Calculated properties

At the r²SCAN+rVV10 level, a polar Pca2_1 Hf0.5Zr0.5O2(001) slab between the Ti faces of two TiN(111) electrodes shorted together (8 cation planes thick, ordered alloy, rock-salt TiN strained to fit the film, single domain, polarization counted from cubic fluorite, with Ga in place of all the outermost cations and 1/2 O removed for each outermost cation at its top interface, polarized toward the top interface, planes counted from the interface that the polarization points away from) (remark: not checked against measurements; an interface reacted) shows a polar cation–anion off-centring along the film normal in cation layer 2 of 0.30 Å, a polar cation–anion off-centring along the film normal in cation layer 3 of 0.31 Å, a polar cation–anion off-centring along the film normal in cation layer 4 of 0.31 Å, a polar cation–anion off-centring along the film normal in cation layer 5 of 0.31 Å, a polar cation–anion off-centring along the film normal in cation layer 6 of 0.31 Å and a polar cation–anion off-centring along the film normal in cation layer 7 of 0.32 Å.

At the r²SCAN+rVV10 level, a shorted metal-ferroelectric-metal structure of Pca2_1 Hf0.5Zr0.5O2(001) with Mo(110) as top and bottom electrodes (N = 8 cation planes, ordered solid solution, bcc Mo coherently strained to the film, abrupt single-domain slab, polarization measured from cubic Fm-3m fluorite, P along bottom→top, one O atom inserted between cation planes 3 and 4 from the bottom, one O per 79 Å² in-plane, neutral cell, planes indexed from the interface the polarization points away from) (remark: not checked against measurements) shows a polar cation–anion off-centring along the film normal in cation layer 2 of 0.27 Å, a polar cation–anion off-centring along the film normal in cation layer 3 of 0.25 Å, a polar cation–anion off-centring along the film normal in cation layer 4 of 0.27 Å, a polar cation–anion off-centring along the film normal in cation layer 5 of 0.28 Å, a polar cation–anion off-centring along the film normal in cation layer 6 of 0.29 Å and a polar cation–anion off-centring along the film normal in cation layer 7 of 0.28 Å.

According to r²SCAN+rVV10, a short-circuited metal-ferroelectric-metal capacitor with (001)-oriented Pca21 Hf0.5Zr0.5O2 and CoAl(110) electrodes (8 cation planes thick, ordered alloy, CsCl-type CoAl strained to fit the film, abrupt single-domain model, polarization counted from cubic fluorite, polarized from bottom to top, with one O vacancy in the outermost layer at the top interface, one per 79 Å², neutral cell, planes counted from the interface that the polarization points away from) (remark: not checked against measurements; the electrode is strained by up to 6.9%; the defect may be spread over several sites) has a polar cation–anion off-centring along the film normal in cation layer 2 of 0.32 Å, a polar cation–anion off-centring along the film normal in cation layer 3 of 0.33 Å, a polar cation–anion off-centring along the film normal in cation layer 4 of 0.33 Å, a polar cation–anion off-centring along the film normal in cation layer 5 of 0.34 Å, a polar cation–anion off-centring along the film normal in cation layer 6 of 0.34 Å and a polar cation–anion off-centring along the film normal in cation layer 7 of 0.34 Å.

According to r²SCAN+rVV10, a shorted capacitor of polar (Pca21) Hf0.5Zr0.5O2 (001) on Ti-ended TiN(111) and under RuAl(110) (8 cation planes thick, ordered alloy, rock-salt TiN and CsCl-type RuAl strained to fit the film, abrupt single-domain model, polarization counted from cubic fluorite, polarized toward the top interface, planes counted from the interface that the polarization points away from) (remark: not checked against measurements) has a polar cation–anion off-centring along the film normal in cation layer 2 of 0.31 Å, a polar cation–anion off-centring along the film normal in cation layer 3 of 0.32 Å, a polar cation–anion off-centring along the film normal in cation layer 4 of 0.32 Å, a polar cation–anion off-centring along the film normal in cation layer 5 of 0.33 Å, a polar cation–anion off-centring along the film normal in cation layer 6 of 0.33 Å and a polar cation–anion off-centring along the film normal in cation layer 7 of 0.34 Å.

At the r²SCAN+rVV10 level, a shorted capacitor of polar (Pca21) Hf0.5Zr0.5O2 (001) between Ta-ended TaN(111) electrodes (10 cation planes thick, ordered alloy, rock-salt TaN strained to fit the film, abrupt single-domain model, polarization counted from cubic fluorite, planes counted from the interface that the polarization points away from) (remark: not checked against measurements; an electrode reconstructed) shows a polar cation–anion off-centring along the film normal in cation layer 2 of 0.30 Å, a polar cation–anion off-centring along the film normal in cation layer 3 of 0.31 Å, a polar cation–anion off-centring along the film normal in cation layer 4 of 0.31 Å, a polar cation–anion off-centring along the film normal in cation layer 5 of 0.32 Å, a polar cation–anion off-centring along the film normal in cation layer 6 of 0.32 Å and a polar cation–anion off-centring along the film normal in cation layer 7 of 0.32 Å.

According to r²SCAN+rVV10, a shorted metal-ferroelectric-metal structure of Pca2_1 ZrO2(001) with W(110) as top and bottom electrodes (8 cation planes thick, bcc W strained to fit the film, abrupt single-domain model, polarization counted from cubic fluorite, with 1/2 O removed and 1/2 N added for each outermost cation at its top interface, polarized toward the top interface, planes counted from the interface that the polarization points away from) (remark: not checked against measurements) has a polar cation–anion off-centring along the film normal in cation layer 2 of 0.25 Å, a polar cation–anion off-centring along the film normal in cation layer 3 of 0.27 Å, a polar cation–anion off-centring along the film normal in cation layer 4 of 0.27 Å, a polar cation–anion off-centring along the film normal in cation layer 5 of 0.28 Å, a polar cation–anion off-centring along the film normal in cation layer 6 of 0.28 Å and a polar cation–anion off-centring along the film normal in cation layer 7 of 0.28 Å.

According to r²SCAN+rVV10, a shorted capacitor of polar (Pca21) HfO2 (001) between Ti-ended TiN(111) electrodes (8 cation planes thick, rock-salt TiN strained to fit the film, abrupt single-domain model, polarization counted from cubic fluorite, with 1 O removed for each outermost cation at its top interface, polarized toward the top interface, planes counted from the interface that the polarization points away from) (remark: not checked against measurements) has a polar cation–anion off-centring along the film normal in cation layer 2 of 0.24 Å, a polar cation–anion off-centring along the film normal in cation layer 3 of 0.25 Å, a polar cation–anion off-centring along the film normal in cation layer 4 of 0.26 Å, a polar cation–anion off-centring along the film normal in cation layer 5 of 0.26 Å, a polar cation–anion off-centring along the film normal in cation layer 6 of 0.25 Å and a polar cation–anion off-centring along the film normal in cation layer 7 of 0.23 Å.